Computed values

compound; space group; experimental value; method; result
BaPb₂S₃; C2/m, no. 12; -; r2SCAN+rVV10; "crystallographic density Dx 6.32 g/cm³; E_coh per atom 4.19 eV atom⁻¹"
Na₃BP₂; P2₁/c, no. 14; density = 1.696 g/cm³ (monoclinic, single crystal, X-ray density); r2SCAN+rVV10; "crystallographic density Dx 1.76 g/cm³; energy above the convex hull of competing phases 22 meV/atom; E_coh per atom 3.26 eV atom⁻¹"
YThP2; R-3m; -; r2SCAN; "crystallographic density Dx 6.60 g/cm³; energy above the convex hull of competing phases 6 meV/atom; E_coh per atom 6.02 eV atom⁻¹; DOS at EF 0.35 per eV per atom"
Cs₂LiSbS₄; I-42m, no. 121; -; r2SCAN+rVV10; "crystallographic density Dx 3.66 g/cm³; E_coh per atom 3.32 eV atom⁻¹"
Ag₆ZnGa; Fm-3m, no. 225; -; PBEsol; "crystallographic density Dx 10.03 g/cm³; DOS at EF 0.28 per eV per atom"
MgRhSi; Pnma, no. 62; -; PBEsol; "crystallographic density Dx 5.67 g/cm³; DOS at EF 0.38 per eV per atom"
Cs2SF6; P-3m1; -; r2SCAN+rVV10; "crystallographic density Dx 4.29 g/cm³; energy above the convex hull of competing phases 52 meV/atom; E_coh per atom 3.40 eV atom⁻¹"
Li₂B₂C; Cm, no. 8; -; r2SCAN+rVV10; "crystallographic density Dx 1.69 g/cm³; E_coh per atom 4.97 eV atom⁻¹; DOS at EF 0.104 per eV per atom"
Th₃ScPb₃Bi; R3m, no. 160; -; r2SCAN; "crystallographic density Dx 10.08 g/cm³; energy above the convex hull of competing phases 35 meV/atom; E_coh per atom 4.63 eV atom⁻¹; DOS at EF 0.23 per eV per atom"
CaMn₂N₂; P-3m1, no. 164; -; r2SCAN+rVV10; "crystallographic density Dx 4.74 g/cm³; E_coh per atom 4.53 eV atom⁻¹"
Sr2ZnBeF8; P21; -; r2SCAN; "crystallographic density Dx 4.06 g/cm³; energy above the convex hull of competing phases 50 meV/atom"
TaMoSb; P4/nmm, no. 129; -; r2SCAN; "crystallographic density Dx 10.91 g/cm³; energy above the convex hull of competing phases 259 meV/atom; E_coh per atom 5.30 eV atom⁻¹; DOS at EF 0.58 per eV per atom"